Calculated properties

At the GGA-PBE level, AlNb2(11-20) (P6_3/mmc, No. 194) (4.6 Å thick layer) shows a work function of 4.2 eV.
According to GGA-PBE, RuNiSi4(101) (P4/mmm, No. 123) (12.8 Å thick layer) has a work function of 5.0 eV.
At the GGA-PBEsol level, a neutral W-on-Te antisite (W_{Te}) in a sheet of WSeTe (supercell of 36 atoms) (remark: doubtful) shows a work function of 4.3 eV.
According to GGA-PBEsol, NiAgIn3(11-20) (P3m1, No. 156) (9.3 Å thick layer) has a work function of 4.3 eV.
At the GGA-PBE level, half-Heusler MnCoSb(110) (8.2 Å thick layer) shows a work function of 4.5 eV.
According to GGA-PBEsol, TiPtSi2(100) (Pmn2_1, No. 31) (6.0 Å thick layer) has a work function of 4.6 eV.
According to GGA-PBE, AuCd(11-20) (P-6m2, No. 187) (10.6 Å thick layer) has a work function of 4.3 eV.
According to GGA-PBEsol, the (001) surface of Mn2ZnS3 (Immm) (5.3 Å film) (remark: not the ground state) has a work function of 4.6 eV.
According to GGA-PBEsol, the (10-10) surface of Hf2ZrC3 (P-3m1) (8.5 Å film) has a work function of 3.9 eV.
According to r²SCAN, TiTaC2(11-20) (R-3m, No. 166) (6.2 Å thick layer) has a work function of 3.9 eV.
At the vdW-DF-cx level, CoCu(11-20) (P-6m2, No. 187) (5.0 Å thick layer) shows a work function of 4.3 eV.
At the GGA-PBE level, EuCd2As2(0001) (P-3m1, No. 164) (21.8 Å thick layer) shows a work function of 3.4 eV.